tetragonal BiMnO₄(110) (I4₁/amd), 5.1 Å thick film; PBEsol+SOC; largest local magnetic moment (spin contribution) 1.607 μB; max. abs. orbital moment on a single atom 0.041 μB
BaSrCl4 (R-3m), (11-20) surface, 10.0 Å film; DFT (PBEsol); calculated E_g^dir 4.788 eV
trigonal V₅TiS₆ (P3̄1m); vdW-DF2; volume per atom 15.0 A^3/atom
monoclinic Al₅Ga₂N₇ (C2/m); DFT (PBEsol); bulk modulus 255 GPa
triclinic RuMo₂Se₄ (P1̄), Nb-for-Mo substitution (site 1 of 2), on 1 of 8 sublattice sites; DFT (r2SCAN); unit-cell edge length a 6.710 Å; unit-cell edge length b 6.750 Å; cell parameter along the c axis 6.807 Å; mean dopant-site bond length (CN = 9) 2.662 Å; volume change per atom 0.578 %
monoclinic Mo₃Ti₅C₂N₂ (C2), neutral missing Ti atom (site 1 of 4), relative to the pure elements, supercell of 36 atoms; PET-OMAD-S (machine-learned potential); formation energy 3.80 eV
rhombohedral Sn₂Pd₄YMg(112̄0) (R3̄m), 9.2 Å thick film; hybrid DFT (HSE06) (remark: doubtful: it includes the strain energy of another functional's geometry); γ_surf 1.02 J m⁻²
orthorhombic Zn₅Co₆Hf(010) (Cmmm), 18.2 Å thick film; BEEF-vdW (remark: doubtful: it includes the strain energy of another functional's geometry); γ_surf 1.76 J m⁻²
trigonal CoAl (cobalt monoaluminide) (P3m1); hybrid DFT (HSE06); average DOS within approximately ±0.2 eV of the Fermi level 0.254 states/eV per atom; near-E_F spin polarization 13.69 %; largest local magnetic moment (spin contribution) 1.924 μB
rhombohedral NbPo₂H (R3m); PET-MAD-S 1.6+D3(BJ) (machine-learned potential) (remark: without LO-TO splitting); top zone-centre optical mode 817 cm^-1
rhombohedral TlSc₃B (R3̄m), Se-for-B substitution, on 1 of 7 sublattice sites; hybrid DFT (HSE06) (remark: doubtful: it includes the strain energy of another functional's geometry); energy of substitution -2.83 eV
orthorhombic Ru₄Hf₃Ge (Pmmm), As-for-Ge substitution, on 1 of 4 sublattice sites; TM (remark: doubtful: it includes the strain energy of another functional's geometry); energy of substitution 0.77 eV